Simulation summary

rev-vdW-DF2 gives the band of the N-N stretch of NH2 bonded to N (one mode per cell) at the reacting site after the step O-MoCl4* + N2H4 → O-MoCl3(NHNH2)* + HCl (earlier: MoCl5 binds at O-H and loses Cl as HCl) on α-cristobalite SiO2(101) with 4.9 single silanols per nm² (1.6 nm² cell) (remark: not checked against measurements; the product may have lower forms) an infrared intensity (per cell, field normal to the surface) of 16 km/mol.